DFT results

We ran HSE06 + SOC on tetragonal Cu2BeGeTe4 (space group I-4, no. 82) and found that its ni at 300 K is 3.4e+14 per cm³, its ni at 600 K is 1.7e+17 per cm³ and its ni at 900 K is 2.1e+18 per cm³. We ran HSE06 + SOC on monoclinic AuSb2S2 (space group P21/m, no. 11) and found that its ni at 300 K is 3.4e+21 per cm³, its ni at 600 K is 3.4e+21 per cm³ and its ni at 900 K is 3.4e+21 per cm³. We ran HSE06 + SOC on Cd2OS (space group I-42d) and found that its ni at 900 K is 1.2e+16 per cm³. When alpha-zinc diphosphide is calculated with r²SCAN + SOC, the ni at 900 K is 9.6e+15 per cm³.